{"formula": "mullite-type Bi2Al4O9", "xc": "r2SCAN", "depth of the self-trapped hole's level [eV]": 1.74, "hole self-trapping energy [eV]": 0.549}